## LuLaN2 (R-3m)
DFT (LDA) results
theoretical VBM–CBM gap: 0.0 eV

## SnSi2Ge2 (Cm)
DFT (LDA) results
theoretical min. direct gap: 0.378 eV

## WPt8 (I4/mmm)
DFT (r2SCAN) results
formation energy per atom: -0.2 eV atom⁻¹

## Fe2AlSi2 (P-3m1)
RPA@r2SCAN results
formation energy per atom: -0.2 eV atom⁻¹

## LuInOS (Cmme)
WC results
density of states within about 0.2 eV of the Fermi energy: 0.281 states/eV per atom

## ScZn3InO6 (R3m), at 8 gigapascals
evGW0@r2SCAN results
theoretical VBM–CBM gap: 3.5 eV

## YSeF (yttrium selenide fluoride) (P4/nmm)
DFT (PBEsol) results
elastic constant C13: 70.86 GPa
elastic constant C33: 152.8 GPa
elastic constant C44: 55.35 GPa
ν (Hill average): 0.271
vL (polycrystal): 5.389 km/s
transverse sound velocity vt of the polycrystalline aggregate: 3.019 km/s

## Cu5Ag (F-43m)
DFT (r2SCAN) results
mean atomic volume: 13 A^3/atom

## ordered Mg0.5Zn0.5BeSe2 (I-4)
PET-MAD-S 1.6+D3(BJ) (machine-learned potential) results
shear modulus (VRH average): 34.94 GPa
Young's modulus E in the Hill approximation: 89.04 GPa
maximum zone-centre vibrational frequency of the computational cell: 519.0 cm-1
energy of mixing ΔE_mix (reference states: MgBeSe2 and ZnBeSe2, both in space group I-42d): 7.021 meV atom⁻¹
ν (Hill average): 0.274
vL (polycrystal): 5.077 km/s

## SnSc4Te7 (P-3m1)
DFT (LDA) results
remark: without LO-TO splitting
ω_max(Γ): 252 cm-1

## Cs2SrSn2Se4 (C2/m)
DFT (r2SCAN) results
conduction-band effective mass: 0.36 mₑ

## CrVO4-type indium orthophosphate (Cmcm)
DFT (PBEsol) results
θD from the mean sound velocity: 482.4 K